{"formula": "rhombohedral ordered In0.25Ga0.25Al0.5P", "sg": "R3m, no. 160", "xc": "DFT (PBE)", "computed band gap [eV]": 1.24}
{"formula": "rhombohedral AgFeLiNi3O8", "sg": "R3m, no. 160", "xc": "DFT (PBEsol)", "computed band gap [eV]": 0.00}